Q: What does vdW-DF-cx give for Al3Zn2Sn in P4/mmm, no. 123 (remark: doubtful: it includes the strain energy of another functional's geometry)?
A: The formation energy from the elements is 0.07 eV/atom.

Task: estimate the PET-OMat-S (machine-learned potential) result for K3Bi3Te2SSe3 in Cm, no. 8.
Answer: formation energy from the elements -0.72 eV/atom